{"formula": "MoPt2Ag", "sg": "P4/mmm", "case": "neutral Ag-on-Mo antisite, 32-atom cell", "xc": "HSE06 hybrid DFT", "density of states within about 0.4 eV of the Fermi level [states/eV per atom]": 0.485}
{"formula": "LaIr3Pt2", "sg": "P6/mmm", "case": "Ba substituting for La, 1 in 6", "xc": "BEEF-vdW", "density of states within about 0.4 eV of the Fermi level [states/eV per atom]": 0.882}
{"formula": "La-Ir compound La3Ir2", "sg": "R-3, rhombohedral", "xc": "WC", "density of states within about 0.4 eV of the Fermi level [states/eV per atom]": 0.800}
{"formula": "S3Se2Sn4Te3", "sg": "Cm, monoclinic", "xc": "MS-PBEl", "density of states within about 0.4 eV of the Fermi level [states/eV per atom]": 0.191}